formula	space group	case	theory	volume [Å³/atom]
Sn<sub>4</sub>AlInO<sub>2</sub>	No. 187	-	DFT (PBEsol)	21.2
In<sub>3</sub>Al<sub>5</sub>P<sub>2</sub>As<sub>2</sub>Sb<sub>4</sub>	No. 8	(010) plane strained biaxially by +0.8%	PET-OMAD-S (machine-learned potential)	27.2
K8LiAlP4	C2/m	+1% biaxial strain in the (010) plane	SevenNet-l3i5 (machine-learned potential)	37.6
WSiC2	P3m1	-	DFT (PBEsol)	11.5
Ruddlesden–Popper V<sub>3</sub>Sr<sub>4</sub>O<sub>10</sub>	-	(001) plane strained biaxially by -0.5%	DFT (PBE)	12.2
MnAs<sub>2</sub>O<sub>4</sub>	No. 135	-	PBE+U	16.1
Sc2Bi2Te3	R-3m	-	PBE+D3(BJ)	29.3
GaSc<sub>6</sub>N<sub>7</sub>	No. 71	-	SevenNet-l3i5 (machine-learned potential)	11.3
YSc3AlN5	Cm	-	vdW-DF	12.0
TaAs	No. 109	(001) plane strained biaxially by +0.5%	DFT (PBEsol)	17.2
Co<sub>2</sub>K<sub>2</sub>Cs<sub>2</sub>O<sub>5</sub>	No. 14	-	PBE+U	21.2
Co<sub>2</sub>GeSi<sub>2</sub>	No. 139	-	DFT (PBEsol)	13.6